DFT results

[MACE-MPA-0 (machine-learned potential)] orthorhombic Zr2TiN (zirconium titanium nitride) (Immm, No. 71), (1 0 0) surface plane, 9.9-Å-thick slab: surface energy γ = 1.95 J/m^2